Computed values

Calculations on rhombohedral NaInTa$_2$S$_4$ [R$\bar{3}$m] with r2SCAN+rVV10 yield a ΔH$_f$ of -1.20 eV per atom.
Calculations on rock-salt YP [Fm$\bar{3}$m] with r²SCAN yield an electron-phonon resistivity at 300 K of 34.6 μΩ-cm.